Calculated properties

## CaCo2P2 in I4/mmm
PBE results
cell volume per atom: 14.3 Å³ per atom

## ordered Sn0.5Ge0.5O2 in No. 65
PBEsol results
cell volume per atom: 10.8 Å³ per atom

## NiCu3Sr2As4 in No. 21
PBE results
cell volume per atom: 19.1 Å³ per atom

## MgGeBr6 in No. 146
SevenNet-0+D3(BJ) (machine-learned potential) results
cell volume per atom: 29.4 Å³ per atom